We ran DFT (LDA) on ZnGa2SeSTe2 [P1] (-3% biaxial strain in the (100) plane, other dimensions held) and found that its total energy per atom referenced to zero strain is 16.16 meV/atom and its half-trace of the in-plane stress tensor (compression negative) is -3.674 GPa. We ran HSE03+SOC on AgCuSe4SiZn [No. 82] (remark: without LO-TO splitting) and found that its highest phonon wavenumber at q = 0 (without LO–TO splitting) is 412 1/cm.